r2SCAN with HSE06's shift predicts that amorphous H12N51Si37 (mass density 2.571 g cm⁻³) (remark: a learned potential made the glass; this method failed a lab check: refractive index) has an optical constant n at 633 nm of 1.991.

r²SCAN gives amorphous Si36C27H27O10 (mass density 2.453 g cm⁻³) (remark: a learned potential made the glass) an ε(0) of 8.26.